FrSr2F5 (space group I4/mmm) by r²SCAN+SOC (remark: doubtful) → hole mass (harmonic mean over directions) 3.061 m_e
Ti5TaAu2 (space group P-4m2) by r²SCAN+D3(BJ)-ATM → energy of formation -0.36 eV per atom
Zr4Rh4As3P (space group P-43m) by PBEsol → mean electronic relative permittivity 16.58, long-wavelength refractive index (mean over directions) 4.071, birefringence (extraordinary less ordinary index) 0.000
Mg2Y3Al (space group P-3m1) by r2SCAN → density 3.644 g/cm³, mean distance to the nearest neighbour 3.208 Å, lattice constant a 5.276 Å, lattice constant c 6.471 Å, mean distance from the Al site to its 8 nearest neighbours 3.218 Å
Ir2CuTa (space group Fm-3m) by MS0 → density of states within about 0.2 eV of the Fermi level 0.187 states/eV per atom, mean Fermi velocity 4.258 10⁵ m/s
In3GaSe2S2 (space group Cm), at 1.5 GPa by PET-OMAD-S+D3(BJ) (machine-learned potential) (remark: doubtful: it relaxed to a cell whose proportions differ from the given one's by over 8%; without LO-TO splitting) → top optical phonon 297 cm⁻¹
ZrTiSi (space group P4/nmm) by mBEEF → density of states within about 0.2 eV of the Fermi level 0.823 states/eV per atom
Mg3Ir2RhIn3 (space group P-62m) by PBEsol → elastic constant C33 168.4 GPa, elastic constant C44 37.50 GPa, Poisson's ratio (Hill average) 0.331, longitudinal speed of sound in a polycrystal 4.325 km/s, transverse speed of sound in a polycrystal 2.175 km/s, elastic Debye temperature 281.2 K
NbRuIrCo (space group Pmmm), at 4.5 GPa by HSE06 → density of states within about 0.2 eV of the Fermi level 0.459 states/eV per atom, mean Fermi velocity 6.042 10⁵ m/s
ordered MgS0.8Te0.2 (space group I-4m2), (001)-plane biaxial strain: +2% by r2SCAN → volume 24.8 Å³ per atom
ordered K0.5Li0.5CuSe (space group C2/m) by HSE06 → highest zone-centre vibration of the computed cell 312.2 cm⁻¹
PtNi (space group R-3m), (11-20)-plane biaxial strain: -1% by MEAM (force field) → energy relative to the unstrained cell 2.794 meV/atom, mean in-plane stress, positive in tension -3.404 GPa
LuCuO2 (space group R-3m), +2% (10-10) biaxial strain, out-of-plane dimension fixed by HSE06 → mean distance to the nearest neighbour 1.957 Å, shortest distance from Cu to its first shell of neighbours 1.856 Å, longest distance from Cu to its first shell of neighbours 1.856 Å
TaZrMoP3 (space group R3), lattice parameters set to TaNbMoP3 values by r²SCAN+SOC → calculated band gap 0.00 eV
ordered Zn0.5Cd0.5Sb2 (space group Pc) by PBEsol → energy of formation 0.04 eV per atom
AlSiCN (space group P3m1), (0001)-plane biaxial strain: -1.2% by r2SCAN → static permittivity 9.2